Relaxed structures from a DFT study of these cases:
- an O vacancy with added 2 H near the interface of SiO2 on the polar faces of 4H-SiC
- an O vacancy near the interface of SiO2 on the polar faces of 4H-SiC

They can include metastable forms and reference structures, such as a clean host or a free molecule. Learned potentials proposed many of the starting structures, and made any amorphous part.

A periodic cell (C91H10O62Si120), relaxed in r2SCAN:
283
Lattice="11.0972 0 0 -0.4268 11.089 0 -0.8096 0.6209 25.9901" pbc="T T T"
C 4.043 4.633 0.508
C 3.156 7.624 0.637
C 7.942 1.034 0.743
C 4.907 1.636 0.659
C 0.956 5.294 0.732
C 6.138 6.857 0.709
C 8.257 9.026 0.705
C 10.836 0.112 0.772
C 1.869 2.379 0.764
C 9.995 3.045 0.787
C 7.016 3.885 0.777
C 9.167 6.062 0.816
C 0.167 8.286 0.804
C 5.289 9.814 0.782
C 2.301 10.555 0.763
Si 3.606 2.899 1.243
Si 2.738 5.85 1.174
Si 6.578 2.171 1.349
Si 5.721 5.124 1.297
Si 4.862 8.083 1.338
Si 1.88 8.815 1.347
Si 7.017 10.317 1.277
Si 1.446 0.659 1.384
Si 0.589 3.573 1.388
Si 8.721 4.312 1.391
Si -0.241 6.581 1.434
Si 7.838 7.317 1.351
Si 9.967 9.496 1.378
Si 4.017 11.039 1.364
Si 9.616 1.361 1.501
C 2.74 5.84 3.127
C 6.583 2.147 3.236
C 3.608 2.897 3.167
C 5.717 5.107 3.196
C 7.866 7.315 3.233
C 4.868 8.07 3.219
C 1.894 8.802 3.234
C 7.023 10.308 3.194
C 4.024 11.032 3.242
C 1.458 0.665 3.262
C 9.591 1.384 3.333
C 0.607 3.604 3.264
C 8.725 4.352 3.263
C -0.231 6.568 3.287
C 9.989 9.517 3.259
Si 5.299 3.383 3.844
Si 2.33 4.123 3.823
Si 4.439 6.337 3.824
Si 6.583 8.567 3.837
Si 6.161 0.426 3.861
Si 3.175 1.175 3.858
Si 0.2 1.892 3.922
Si 8.288 2.629 3.891
Si 10.435 4.84 3.891
Si 7.428 5.59 3.854
Si 1.487 7.068 3.851
Si 9.573 7.8 3.887
Si 3.597 9.303 3.866
Si 0.609 10.023 3.881
Si 8.717 10.747 3.899
C 5.308 3.377 5.743
C 2.338 4.123 5.734
C 7.437 5.593 5.745
C 4.449 6.34 5.727
C 1.489 7.07 5.746
C 6.586 8.562 5.736
C 6.165 0.414 5.753
C 3.179 1.17 5.759
C 0.196 1.894 5.795
C 8.292 2.629 5.77
C 10.438 4.847 5.769
C 9.581 7.804 5.769
C 3.603 9.301 5.759
C 0.617 10.027 5.774
C 8.72 10.752 5.779
Si 1.478 0.666 6.404
Si 9.575 1.393 6.387
Si 6.582 2.135 6.378
Si 3.609 2.89 6.386
Si 0.636 3.626 6.382
Si 8.724 4.359 6.373
Si 5.726 5.108 6.36
Si 2.759 5.841 6.382
Si -0.22 6.576 6.372
Si 7.862 7.324 6.363
Si 4.881 8.064 6.37
Si 1.904 8.795 6.389
Si 10.007 9.529 6.399
Si 7.012 10.275 6.395
Si 4.033 11.024 6.39
C 8.732 4.357 8.249
C 5.728 5.11 8.242
C -0.211 6.581 8.247
C 7.864 7.332 8.237
C 1.48 0.67 8.292
C 9.578 1.391 8.258
C 6.582 2.127 8.259
C 3.614 2.885 8.284
C 0.645 3.628 8.259
C 2.76 5.841 8.279
C 4.888 8.063 8.264
C 1.908 8.796 8.278
C 10.013 9.535 8.282
C 7.016 10.279 8.285
C 4.036 11.021 8.285
Si 6.995 3.858 8.839
Si 9.165 6.114 8.829
Si 7.876 0.918 8.916
Si 4.885 1.652 8.938
Si 1.911 2.401 8.926
Si 10.041 3.106 8.853
Si 4.036 4.608 8.918
Si 1.055 5.346 8.913
Si 6.167 6.83 8.887
Si 3.19 7.565 8.916
Si 0.2 8.3 8.903
Si 8.299 9.046 8.904
Si 5.311 9.784 8.919
Si 2.333 10.523 8.916
Si -0.662 11.266 8.909
C 10.058 3.096 10.713
C 6.992 3.849 10.69
C 9.17 6.12 10.678
C 7.885 0.923 10.825
C 1.914 2.41 10.832
C 4.044 4.61 10.824
C 1.058 5.343 10.822
C 6.175 6.828 10.78
C 3.199 7.567 10.82
C 0.2 8.295 10.792
C 8.302 9.046 10.798
C 5.316 9.784 10.821
C 2.333 10.525 10.803
C -0.662 11.275 10.8
C 4.887 1.652 10.866
Si 8.739 4.355 11.108
Si 1.479 0.676 11.412
Si 5.779 5.092 11.391
Si -0.249 6.562 11.403
Si 7.889 7.299 11.39
Si 1.904 8.799 11.421
Si 10.021 9.544 11.4
Si 7.027 10.281 11.44
Si 9.594 1.427 11.455
Si 6.613 2.164 11.452
Si 3.608 2.902 11.501
Si 0.611 3.622 11.462
Si 2.771 5.845 11.458
Si 4.912 8.057 11.456
Si 4.031 11 11.476
C 8.75 4.341 12.832
C 1.487 0.678 13.269
C 5.827 5.079 13.27
C -0.272 6.535 13.307
C 7.912 7.271 13.286
C 1.893 8.797 13.295
C 10.029 9.56 13.268
C 7.031 10.282 13.327
C 9.595 1.456 13.431
C 6.631 2.176 13.384
C 0.576 3.627 13.416
C 2.794 5.86 13.364
C 4.937 8.05 13.388
C 4.034 10.982 13.395
C 3.594 2.921 13.463
Si 7.647 5.44 13.805
Si 8.366 2.881 13.888
Si 10.206 4.795 13.861
Si 4.568 6.298 13.922
Si 1.434 7.075 13.906
Si 9.607 7.817 13.851
Si 0.633 10.045 13.891
Si 8.74 10.782 13.927
Si 6.181 0.43 13.968
Si 3.176 1.147 13.96
Si 0.236 1.874 13.999
Si 5.36 3.412 13.963
Si 2.259 4.196 14.047
Si 6.673 8.528 13.958
Si 3.584 9.214 14.009
C 8.728 4.409 15.157
H 1.279 7.154 15.355
O 9.545 7.953 15.481
O 0.695 10.21 15.538
O 6.068 0.44 15.586
O 2.976 1.031 15.591
O 5.533 3.62 15.595
O 4.81 6.159 15.553
O 6.994 8.573 15.592
O 3.413 8.917 15.62
O 8.743 10.532 15.558
O 0.44 1.657 15.66
O 2.01 4.485 15.665
Si 8.492 9.021 16.119
Si 1.551 0.549 16.222
H 8.707 4.448 16.243
Si 5.207 4.908 16.521
Si 6.226 0.767 17.147
H 10.404 1.732 17.136
Si 2.428 5.136 17.099
O 2.509 6.752 17.094
Si 3.207 8.222 17.079
O 7.456 1.801 17.314
O 3.902 4.552 17.409
O 4.889 1.484 17.738
O 6.294 5.281 17.653
O 4.673 8.132 17.748
O 8.762 8.985 17.681
O 1.249 11.512 17.821
O 6.088 10.432 17.882
O 10.009 1.518 17.993
O 2.291 9.157 18.008
O 1.516 4.604 18.325
Si 8.602 2.169 18.395
O 8.741 3.792 18.502
Si 5.617 9.079 18.647
O 8.962 6.502 18.67
Si 8.443 8.02 18.927
Si 1.544 10.289 18.887
Si 4.561 2.231 19.145
O 6.84 8.137 19.127
Si 5.898 5.045 19.249
O 3.004 2.634 19.298
O 5.507 3.49 19.426
H 0.273 9.814 19.412
Si 8.717 5.101 19.461
Si 1.887 3.734 19.658
H 4.847 5.944 19.716
O 8.121 1.506 19.795
O 4.818 9.546 19.96
O 7.246 5.251 20.124
O 0.533 3.025 20.196
O 9.221 8.629 20.18
O 2.483 10.675 20.179
O 4.965 1.158 20.275
O 9.813 4.9 20.624
Si 4.041 10.766 20.661
O 2.42 4.708 20.873
Si 8.582 1.245 21.316
Si -0.517 3.632 21.286
O 9.06 10.996 21.423
Si 9.222 9.396 21.596
O 9.515 2.512 21.727
O 1.036 6.76 21.773
O 7.248 1.086 22.237
Si 1.637 5.297 22.171
O -0.421 9.028 22.242
O 4.506 10.675 22.213
H 8.102 8.859 22.366
O 0.403 4.256 22.489
Si 0.154 7.637 22.811
Si 5.575 11.548 23.078
O 9.953 6.729 23.207
O 2.52 5.542 23.508
O 5.158 1.541 23.889
O 8.795 4.441 24.108
O 1.116 7.912 24.089
O 4.066 3.7 24.223
O 9.749 2.028 24.321
O 5.065 5.984 24.321
O 3.917 8.177 24.278
O 6.656 8.238 24.309
O 2.371 10.115 24.338
O 6.159 10.649 24.273
O -0.023 11.225 24.345
O 2.57 1.594 24.386
O 8.697 10.379 24.362
Si 9.57 5.842 24.489
Si 3.655 5.181 24.61
Si 4.021 2.213 24.776
Si 5.298 7.506 24.836
Si 2.426 8.562 24.782
Si 7.294 9.671 24.843
Si 1.476 11.313 24.911
Si 9.621 11.631 24.905
Si 8.774 3.108 25.054
O 7.426 2.126 25.332
O -0.109 5.638 25.296
O 8.54 6.754 25.358
H 0.98 3.012 25.659
H 6.239 4.494 25.673
H -0.658 8.863 25.699
H 4.45 10.447 25.679

A periodic cell (C91H10O62Si120), relaxed in r2SCAN:
283
Lattice="11.0972 0 0 -0.4268 11.089 0 -0.8096 0.6209 25.9901" pbc="T T T"
C 4.048 4.641 0.506
C 3.16 7.63 0.625
C 7.947 1.045 0.732
C 4.909 1.645 0.66
C 0.961 5.304 0.725
C 6.146 6.867 0.699
C 8.262 9.031 0.699
C 10.84 0.115 0.761
C 1.873 2.386 0.761
C 10.003 3.054 0.78
C 7.021 3.893 0.773
C 9.172 6.069 0.809
C 0.172 8.291 0.8
C 5.293 9.822 0.777
C 2.304 10.562 0.758
Si 3.609 2.907 1.242
Si 2.743 5.859 1.169
Si 6.582 2.179 1.345
Si 5.727 5.134 1.291
Si 7.843 7.324 1.348
Si 4.867 8.09 1.329
Si 1.884 8.82 1.341
Si 7.022 10.325 1.267
Si 1.448 0.665 1.378
Si 0.593 3.582 1.381
Si 8.726 4.319 1.385
Si -0.236 6.588 1.431
Si 9.972 9.502 1.372
Si 4.02 11.046 1.361
Si 9.621 1.368 1.49
C 2.742 5.846 3.124
C 6.586 2.153 3.232
C 3.61 2.902 3.166
C 5.72 5.113 3.192
C 7.868 7.32 3.23
C 4.87 8.074 3.213
C 1.897 8.806 3.23
C 7.025 10.313 3.188
C 4.026 11.037 3.24
C 1.46 0.67 3.258
C 9.594 1.389 3.326
C 0.61 3.611 3.26
C 8.727 4.357 3.258
C -0.229 6.573 3.284
C 9.992 9.522 3.255
Si 5.302 3.389 3.841
Si 2.332 4.128 3.821
Si 4.441 6.343 3.821
Si 1.489 7.073 3.849
Si 6.584 8.572 3.833
Si 6.163 0.43 3.858
Si 3.177 1.18 3.855
Si 0.202 1.897 3.917
Si 8.29 2.634 3.886
Si 10.437 4.845 3.888
Si 7.431 5.595 3.851
Si 9.575 7.805 3.884
Si 3.599 9.307 3.863
Si 0.611 10.027 3.877
Si 8.719 10.752 3.894
C 5.309 3.38 5.741
C 2.338 4.126 5.733
C 7.438 5.595 5.743
C 4.45 6.343 5.726
C 1.489 7.073 5.745
C 6.586 8.565 5.733
C 6.165 0.417 5.751
C 3.18 1.172 5.758
C 0.197 1.897 5.792
C 8.293 2.631 5.767
C 10.438 4.849 5.767
C 9.581 7.807 5.767
C 3.603 9.303 5.758
C 0.617 10.029 5.772
C 8.72 10.754 5.775
Si 1.478 0.668 6.401
Si 9.575 1.395 6.384
Si 6.582 2.137 6.376
Si 3.609 2.892 6.385
Si 0.636 3.628 6.38
Si 8.724 4.361 6.371
Si 5.726 5.111 6.359
Si 2.759 5.844 6.381
Si -0.22 6.577 6.37
Si 7.861 7.327 6.361
Si 4.881 8.066 6.37
Si 1.904 8.797 6.388
Si 10.006 9.531 6.397
Si 7.011 10.277 6.393
Si 4.033 11.025 6.389
C 8.73 4.357 8.248
C 5.726 5.111 8.243
C -0.213 6.581 8.246
C 7.862 7.331 8.237
C 1.479 0.669 8.291
C 9.576 1.391 8.256
C 6.581 2.126 8.259
C 3.614 2.885 8.285
C 0.644 3.628 8.258
C 2.759 5.841 8.28
C 4.886 8.063 8.266
C 1.907 8.796 8.28
C 10.01 9.534 8.281
C 7.013 10.278 8.285
C 4.035 11.019 8.286
Si 6.993 3.857 8.838
Si 9.162 6.114 8.829
Si 7.874 0.916 8.914
Si 4.883 1.65 8.939
Si 1.91 2.401 8.924
Si 10.039 3.106 8.85
Si 4.034 4.607 8.92
Si 1.054 5.346 8.913
Si 6.165 6.83 8.89
Si 3.19 7.564 8.919
Si 0.198 8.3 8.901
Si 8.295 9.045 8.904
Si 5.309 9.782 8.924
Si 2.332 10.522 8.917
Si -0.664 11.265 8.907
C 10.053 3.094 10.711
C 6.988 3.846 10.689
C 9.165 6.119 10.679
C 7.88 0.919 10.824
C 1.911 2.408 10.831
C 4.041 4.606 10.829
C 1.056 5.341 10.824
C 6.171 6.826 10.787
C 3.198 7.563 10.826
C 0.196 8.293 10.791
C 8.296 9.043 10.799
C 5.312 9.78 10.831
C 2.331 10.521 10.807
C -0.665 11.272 10.798
C 4.884 1.646 10.869
Si 8.735 4.353 11.107
Si 1.475 0.673 11.41
Si 5.775 5.09 11.394
Si -0.254 6.559 11.404
Si 7.885 7.297 11.396
Si 1.9 8.794 11.421
Si 10.015 9.54 11.396
Si 7.022 10.278 11.447
Si 9.589 1.424 11.45
Si 6.611 2.16 11.451
Si 3.606 2.896 11.503
Si 0.607 3.62 11.458
Si 2.769 5.84 11.466
Si 4.909 8.053 11.47
Si 4.026 10.995 11.487
C 8.745 4.337 12.831
C 1.48 0.674 13.267
C 5.823 5.075 13.274
C -0.278 6.531 13.307
C 7.907 7.268 13.296
C 1.884 8.788 13.294
C 10.019 9.554 13.262
C 7.025 10.279 13.34
C 9.586 1.451 13.423
C 6.629 2.171 13.379
C 0.57 3.622 13.41
C 2.792 5.851 13.379
C 4.932 8.043 13.414
C 4.027 10.974 13.416
C 3.593 2.91 13.467
Si 7.643 5.434 13.808
Si 8.362 2.876 13.886
Si 10.201 4.79 13.86
Si 4.568 6.287 13.945
Si 1.427 7.066 13.911
Si 9.603 7.812 13.856
Si 0.621 10.037 13.875
Si 8.737 10.778 13.93
Si 6.177 0.432 13.981
Si 3.166 1.139 13.972
Si 0.222 1.871 13.986
Si 5.362 3.406 13.962
Si 2.256 4.178 14.045
Si 6.673 8.526 13.981
Si 3.567 9.201 14.027
C 8.727 4.402 15.156
H 1.261 7.142 15.36
O 9.552 7.951 15.488
O 0.661 10.2 15.519
O 6.07 0.48 15.601
O 2.939 1.022 15.606
O 5.562 3.61 15.59
O 4.824 6.133 15.577
O 7.009 8.579 15.616
O 3.352 8.886 15.635
O 8.755 10.533 15.563
O 0.402 1.655 15.653
O 2.008 4.418 15.668
Si 8.514 9.025 16.14
Si 1.494 0.537 16.202
H 8.707 4.438 16.242
Si 5.218 4.873 16.541
Si 6.318 0.827 17.149
Si 2.432 5.053 17.103
O 2.519 6.662 17.075
Si 3.123 8.163 17.083
H 10.486 1.796 17.178
O 7.64 1.748 17.255
O 3.912 4.485 17.415
O 6.289 5.236 17.692
O 8.809 9.005 17.706
O 5.107 1.734 17.751
O 4.575 8.203 17.784
O 1.176 11.447 17.809
O 6.091 10.476 17.891
H 3.575 10.869 17.934
O 2.054 8.973 18.01
O 10.142 1.622 18.066
O 1.526 4.529 18.335
Si 8.684 2.186 18.41
O 8.723 3.813 18.529
Si 2.298 10.491 18.525
Si 5.61 9.105 18.627
O 9.002 6.526 18.693
Si 8.429 8.028 18.934
O 6.815 8.094 18.994
Si 4.632 2.299 19.194
O 3.037 2.586 19.308
Si 5.911 5.111 19.307
Si 8.741 5.125 19.482
O 5.46 3.594 19.631
Si 1.911 3.684 19.68
H 4.885 6.065 19.715
O 8.168 1.489 19.785
H -0.205 10.335 19.937
O 4.921 9.547 20.014
O 5.004 1.139 20.246
O 0.562 2.984 20.241
O 7.278 5.317 20.151
O 2.529 10.597 20.153
O 9.042 8.631 20.288
O 9.853 4.896 20.625
Si 4.092 10.756 20.68
O 2.441 4.675 20.883
Si 9.975 9.786 20.932
Si 8.592 1.244 21.325
Si -0.497 3.624 21.303
O 9.035 10.98 21.504
O 9.513 2.521 21.732
O 1.043 6.735 21.753
O -0.282 9.059 22.118
O 7.246 1.111 22.23
Si 1.652 5.286 22.173
O 4.506 10.702 22.239
O 0.417 4.251 22.508
Si 0.175 7.661 22.762
Si 5.591 11.57 23.094
O 9.956 6.798 23.201
O 2.531 5.555 23.507
O 5.172 1.56 23.903
O 8.826 4.463 24.097
O 1.126 7.935 24.053
O 4.07 3.71 24.223
O 9.751 2.029 24.313
O 5.074 5.993 24.316
O 3.925 8.187 24.269
O 6.664 8.253 24.28
O 2.385 10.13 24.337
O 8.711 10.364 24.349
O 6.178 10.669 24.283
O -0.014 11.232 24.332
O 2.576 1.604 24.383
Si 9.584 5.88 24.47
Si 3.664 5.193 24.609
Si 4.024 2.225 24.78
Si 5.31 7.518 24.822
Si 2.431 8.571 24.766
Si 7.309 9.674 24.835
Si 1.482 11.322 24.907
Si 9.623 11.626 24.888
Si 8.789 3.124 25.043
O 7.435 2.146 25.324
O -0.1 5.669 25.285
O 8.54 6.767 25.351
H 0.986 3.02 25.655
H 6.243 4.5 25.669
H -0.655 8.866 25.694
H 4.451 10.456 25.674

A periodic cell (C91H10O62Si120), relaxed in r2SCAN:
283
Lattice="11.0972 0 0 -0.4268 11.089 0 -0.8096 0.6209 25.9901" pbc="T T T"
C 4.046 4.638 0.508
C 3.159 7.626 0.635
C 7.946 1.037 0.742
C 4.91 1.641 0.662
C 0.96 5.297 0.732
C 6.142 6.861 0.709
C 8.261 9.03 0.704
C 10.84 0.115 0.771
C 1.873 2.382 0.764
C 10 3.048 0.787
C 7.019 3.888 0.776
C 9.171 6.065 0.813
C 0.171 8.289 0.803
C 5.293 9.817 0.78
C 2.305 10.558 0.762
Si 3.609 2.903 1.244
Si 2.741 5.853 1.174
Si 6.581 2.175 1.349
Si 5.724 5.128 1.296
Si 7.841 7.32 1.35
Si 4.865 8.086 1.336
Si 1.883 8.817 1.346
Si 7.021 10.32 1.275
Si 1.45 0.661 1.383
Si 0.592 3.576 1.387
Si 8.725 4.316 1.389
Si -0.237 6.584 1.433
Si 9.971 9.499 1.377
Si 4.02 11.042 1.364
Si 9.62 1.364 1.5
C 2.742 5.842 3.127
C 6.585 2.149 3.235
C 3.609 2.899 3.167
C 5.719 5.109 3.195
C 7.868 7.317 3.232
C 4.87 8.072 3.218
C 1.896 8.803 3.233
C 7.025 10.31 3.193
C 4.026 11.034 3.242
C 1.461 0.667 3.262
C 9.593 1.386 3.333
C 0.61 3.606 3.264
C 8.726 4.354 3.261
C -0.229 6.57 3.287
C 9.992 9.519 3.258
Si 5.301 3.385 3.843
Si 2.331 4.125 3.824
Si 4.44 6.339 3.823
Si 6.584 8.569 3.836
Si 6.162 0.427 3.861
Si 3.177 1.177 3.858
Si 0.202 1.893 3.921
Si 8.29 2.631 3.89
Si 10.437 4.842 3.89
Si 7.43 5.592 3.853
Si 1.489 7.07 3.851
Si 9.574 7.802 3.886
Si 3.598 9.305 3.866
Si 0.611 10.024 3.88
Si 8.718 10.748 3.898
C 5.308 3.378 5.743
C 2.338 4.123 5.734
C 7.437 5.593 5.744
C 4.449 6.341 5.727
C 1.489 7.071 5.747
C 6.586 8.563 5.735
C 6.165 0.415 5.753
C 3.18 1.171 5.759
C 0.197 1.895 5.795
C 8.292 2.629 5.769
C 10.438 4.847 5.768
C 9.581 7.804 5.768
C 3.603 9.302 5.759
C 0.617 10.027 5.774
C 8.719 10.752 5.778
Si 1.478 0.666 6.403
Si 9.575 1.393 6.385
Si 6.581 2.135 6.377
Si 3.609 2.891 6.387
Si 0.636 3.627 6.381
Si 8.723 4.359 6.371
Si 5.725 5.109 6.36
Si 2.759 5.842 6.382
Si -0.22 6.576 6.371
Si 7.861 7.325 6.362
Si 4.881 8.064 6.371
Si 1.904 8.796 6.389
Si 10.006 9.529 6.398
Si 7.011 10.275 6.394
Si 4.033 11.024 6.39
C 8.73 4.357 8.247
C 5.726 5.11 8.243
C -0.212 6.58 8.246
C 7.862 7.331 8.236
C 1.48 0.669 8.291
C 9.576 1.391 8.256
C 6.58 2.126 8.259
C 3.613 2.884 8.285
C 0.644 3.627 8.258
C 2.759 5.84 8.28
C 4.886 8.062 8.265
C 1.907 8.795 8.28
C 10.01 9.534 8.281
C 7.012 10.278 8.284
C 4.034 11.019 8.286
Si 10.039 3.106 8.849
Si 6.993 3.857 8.838
Si 9.163 6.114 8.828
Si 7.873 0.916 8.913
Si 4.883 1.65 8.94
Si 1.91 2.4 8.925
Si 4.034 4.607 8.92
Si 1.054 5.345 8.913
Si 6.165 6.829 8.888
Si 3.189 7.563 8.918
Si 0.198 8.299 8.901
Si 8.295 9.045 8.902
Si 5.308 9.782 8.923
Si 2.332 10.521 8.918
Si -0.664 11.265 8.906
C 10.054 3.096 10.708
C 6.988 3.847 10.688
C 9.166 6.119 10.676
C 7.88 0.92 10.82
C 1.911 2.408 10.831
C 4.041 4.606 10.828
C 1.057 5.341 10.823
C 6.17 6.826 10.783
C 3.197 7.563 10.824
C 0.197 8.293 10.789
C 8.295 9.044 10.795
C 5.31 9.781 10.827
C 2.331 10.521 10.807
C -0.665 11.274 10.795
C 4.884 1.647 10.868
Si 8.736 4.355 11.104
Si 1.475 0.674 11.41
Si 9.589 1.426 11.446
Si 6.611 2.161 11.45
Si 5.775 5.091 11.392
Si -0.252 6.56 11.401
Si 7.884 7.298 11.39
Si 1.901 8.794 11.421
Si 10.015 9.541 11.39
Si 7.02 10.28 11.441
Si 3.606 2.896 11.504
Si 0.607 3.62 11.458
Si 2.77 5.841 11.465
Si 4.907 8.053 11.465
Si 4.026 10.996 11.487
C 8.746 4.34 12.828
C 1.48 0.675 13.267
C 5.824 5.077 13.27
C -0.276 6.532 13.303
C 7.906 7.27 13.286
C 1.886 8.789 13.295
C 10.019 9.556 13.253
C 7.022 10.283 13.329
C 9.587 1.455 13.415
C 6.63 2.174 13.377
C 0.571 3.623 13.411
C 2.792 5.852 13.377
C 4.931 8.044 13.405
C 4.027 10.976 13.415
C 3.593 2.912 13.469
Si 7.643 5.437 13.804
Si 9.602 7.814 13.843
Si 8.362 2.88 13.883
Si 10.201 4.793 13.857
Si 4.569 6.289 13.941
Si 1.427 7.068 13.912
Si 0.619 10.037 13.872
Si 8.736 10.784 13.912
Si 6.177 0.435 13.98
Si 3.165 1.139 13.975
Si 0.221 1.872 13.985
Si 5.364 3.408 13.961
Si 2.257 4.181 14.045
Si 6.67 8.529 13.965
Si 3.571 9.204 14.025
C 8.727 4.406 15.152
H 1.265 7.141 15.361
O 9.546 7.955 15.471
O 0.657 10.196 15.515
O 8.75 10.544 15.543
O 6.068 0.487 15.6
O 2.933 1.018 15.608
O 5.57 3.615 15.587
O 4.83 6.137 15.572
O 7 8.585 15.598
O 3.373 8.892 15.635
O 0.398 1.652 15.65
O 2.009 4.429 15.667
Si 8.506 9.034 16.109
Si 1.487 0.532 16.203
H 8.706 4.443 16.238
Si 5.223 4.877 16.538
Si 6.327 0.844 17.145
Si 2.442 5.066 17.099
O 2.55 6.673 17.072
Si 3.16 8.171 17.086
O 7.652 1.762 17.235
H 10.489 1.804 17.176
O 3.917 4.486 17.408
O 6.29 5.248 17.689
O 8.799 9.025 17.664
O 5.123 1.756 17.754
O 4.618 8.212 17.784
O 1.162 11.437 17.809
O 6.101 10.498 17.896
H 3.572 10.909 17.942
O 2.092 8.98 18.012
O 10.148 1.646 18.068
O 1.529 4.551 18.328
Si 8.686 2.206 18.397
O 8.722 3.834 18.503
Si 2.301 10.502 18.526
Si 5.633 9.129 18.64
O 9 6.538 18.656
Si 8.47 8.055 18.901
O 6.859 8.155 19.051
Si 4.634 2.318 19.194
O 3.038 2.606 19.3
Si 5.916 5.126 19.305
Si 8.746 5.144 19.458
O 5.458 3.614 19.638
Si 1.912 3.703 19.673
H 4.896 6.088 19.71
O 8.149 1.534 19.776
O 4.915 9.569 20.013
O 7.288 5.336 20.141
O 4.993 1.157 20.249
O 0.565 3.002 20.231
O 9.23 8.677 20.157
O 2.517 10.608 20.155
O 9.858 4.913 20.601
Si 4.079 10.773 20.679
O 2.438 4.701 20.874
Si 8.591 1.27 21.306
Si -0.497 3.642 21.288
O 9.071 11.024 21.429
Si 9.233 9.421 21.584
O 9.512 2.542 21.726
O 1.046 6.765 21.765
O 7.251 1.107 22.222
Si 1.651 5.306 22.166
O -0.416 9.035 22.232
O 4.497 10.716 22.239
H 8.11 8.878 22.347
O 0.415 4.271 22.495
Si 0.161 7.644 22.8
Si 5.592 11.575 23.088
O 9.96 6.735 23.202
O 2.531 5.56 23.503
O 5.185 1.569 23.907
O 8.803 4.447 24.109
O 1.119 7.918 24.082
O 4.056 3.707 24.223
O 9.756 2.032 24.318
O 5.073 5.987 24.324
O 3.921 8.178 24.278
O 6.658 8.247 24.307
O 2.378 10.116 24.339
O 6.177 10.663 24.27
O -0.014 11.231 24.344
O 2.584 1.592 24.383
O 8.708 10.379 24.362
Si 9.578 5.85 24.485
Si 3.659 5.19 24.609
Si 4.027 2.222 24.78
Si 5.303 7.51 24.835
Si 2.428 8.562 24.779
Si 7.303 9.675 24.842
Si 1.484 11.315 24.911
Si 9.628 11.635 24.904
Si 8.783 3.113 25.053
O 7.438 2.128 25.333
O -0.103 5.644 25.295
O 8.547 6.761 25.355
H 0.984 3.015 25.659
H 6.241 4.496 25.672
H -0.655 8.865 25.698
H 4.453 10.45 25.677
